First-principles data

When a surface Ga atom (bonded to 5 O, and to O of the adsorbate; 1.6 Å below the adsorbate-free surface's top heavy atom) beside intact adsorbed acetic acid on adsorbate-free β-Ga2O3(010) (θ = 0.73 nm⁻²) is calculated with r2SCAN ΔSCF on r2SCAN+rVV10 geometries (remark: its lab check passed, but had no case like this; the surface is metastable, as it has a lower form; its calibration, in a metal, may not carry over; at best metastable, as a reacted form is lower; a bond of the surface opens), the Ga 2p3/2 core-level binding energy (CLBE, from the surface's pre-adsorption vacuum level, aligned to one measured peak) is 1123.15 eV.